compound  space group  system  functional  work function [eV]
SrPdGa$_2$  R$\bar{3}$m  (11$\bar{2}$0) surface plane, film thickness 10.8 Å  LDA  3.9
TiNb2Ru3  P-3m1  (11-20) surface, 8.8 Å film  AM05  4.0
Ti2RuAu  P4/mmm  (110) surface, 6.4 Å film  HSE06  4.4
Y7Pd2Se2  Imm2  (010) surface, 22.7 Å film  PBEsol  3.7
Ta$_2$Nb  I4/mmm  (100) surface plane, film thickness 9.8 Å  r2SCAN  3.7
V$_3$B$_3$C  Cmcm  (001) surface plane, film thickness 5.9 Å  r2SCAN  4.6
Nb4Ru  C2/m  (110) surface, 12.7 Å film  r2SCAN+SOC  4.0
WIr  P4/mmm  (110) surface plane, film thickness 7.8 Å  GAM  4.7